First-principles data

compound; symmetry; method; result
CsNa2BO3; #59; r²SCAN; K_0 54 GPa
Y2Zn2Ga3; #63; r²SCAN; "mean net atomic charge of Y from Bader analysis 1.62 e; mean net atomic charge of Zn from Bader analysis -0.27 e; mean net atomic charge of Ga from Bader analysis -0.90 e"